{"formula": "Mg/Si co-doped zinc-blende GaN (16.7% Mg and 16.7% Si, as fractions of cation sites)", "case": "fully relaxed, single Ga₃₂Mg₈Si₈N₄₈ SQS", "xc": "r²SCAN+rVV10", "remark": "not checked against measurements", "energy referenced to the wurtzite polymorph [meV per formula unit]": -1.7}
{"formula": "B-doped rocksalt Ga₀.₇₅Sc₀.₂₅N with 8.33% of the cation sites substituted", "case": "fully relaxed, single Ga₃₂Sc₁₂B₄N₄₈ SQS", "xc": "PBEsol", "remark": "the same calculation in r2SCAN+rVV10 missed its lab check", "energy referenced to the wurtzite polymorph [meV per formula unit]": 404.7}
{"formula": "B-doped zinc-blende GaN (25% of cations replaced)", "case": "fully relaxed, single Ga₃₆B₁₂N₄₈ SQS", "xc": "HSE06 on r²SCAN+rVV10 geometries", "remark": "not checked against measurements", "energy referenced to the wurtzite polymorph [meV per formula unit]": 18.9}
{"formula": "Sr-doped zinc-blende ZnO (4.17% of cations replaced)", "case": "fully relaxed, single Zn₄₆Sr₂O₄₈ SQS", "xc": "r²SCAN+rVV10", "remark": "not checked against measurements", "energy referenced to the wurtzite polymorph [meV per formula unit]": 20.1}